Calculated properties

Hf6C3N2O in C2/m, #12, (100) facet, 13.7 Å film / r²SCAN / WF 2.4 eV
MgSnSi2O7 in C2, #5, Ge replacing Si (Ge_Si), 1 in 6 / r²SCAN / unit-cell edge length a 6.532 angstrom / lattice parameter b 8.376 angstrom / c-axis lattice parameter 4.701 angstrom / mean dopant–neighbour distance over the 4 closest atoms 1.760 angstrom / relative change in volume per atom 0.980 %
Mg6PtGa2 in P-62m, #189, (10-10) facet, 20.1 Å film / HSE / computed band gap 0.0 eV
Au5Ag4In6 in Cm, Pb substituting for Ag (site 3 of 4), 1 in 12 / vdW-DF-C09 (remark: doubtful: it includes the strain energy of another functional's geometry) / energy of substitution -0.4 eV
Ag3Cu in P4/nmm, #129, neutral Ag-site vacancy (V_Ag) (site 2 of 3), 32-atom cell / GGA-PBEsol / electronic density of states near the Fermi level (within about 0.4 eV) 0.289 states/eV per atom
In3Ga3As4Sb2 in Pmm2, neutral Sb-on-Ga antisite (site 1 of 3), 24-atom cell / HSE / computed energy gap between occupied and unoccupied states 0.000 eV
Hf2Mo3Si4 in P2_1/c, #14 / r2SCAN+SOC / electronic density of states near the Fermi level (within about 0.4 eV) 0.519 states/eV per atom
fluorite-type RaF2, (311) facet, 9.5 Å film / HISS / computed Eg (direct) 7.093 eV
perovskite InCrO3, (100) facet, 10.7 Å film / GGA-PBEsol (remark: not the ground state) / surface energy 1.5 J m⁻²
SrSnO3 in Imma, #74, S replacing O (S_O) (3-fold site), 2.78% S / HSE / computed max. energy gap near EF 3.002 eV / computed energy gap between occupied and unoccupied states 3.002 eV [experiment: SrSnO3 (Pnma): optical gap = 3.88 eV (298 K, direct allowed, undoped sample, UV-visible absorption)]
PbSn3S4 in Pm, #6, Br replacing S (Br_S) (site 3 of 4), 1 in 16 / r2SCAN+SOC (remark: doubtful: it includes the strain energy of another functional's geometry) / energy of substitution 0.3 eV
YCuZnAl2 in I4mm, #107, neutral Zn-site vacancy (V_Zn), 25-atom cell / BLYP (remark: doubtful: the average over energy may be far from the value at the Fermi level itself, and can even change the other way) / electronic density of states near the Fermi level (within about 0.4 eV) 0.466 states/eV per atom
CaZn4Al2 in I4/mmm, #139, Cd replacing Al (Cd_Al), 1 in 8 / r²SCAN / electronic density of states near the Fermi level (within about 0.4 eV) 0.342 states/eV per atom
TiNiGe half-Heusler, (110) facet, 5.9 Å film / GGA-PBEsol / WF 4.3 eV
HfZr3Ti2S4Se8 in P1, #1 / rVV10 / cell volume per atom 24 A^3/atom
CsInBr3 in R-3, #148, Ge replacing In (Ge_In) (site 1 of 2), 1 in 6 / HSE (remark: doubtful) / computed max. energy gap near EF 0.653 eV / net spin magnetisation per cell 1 μ_B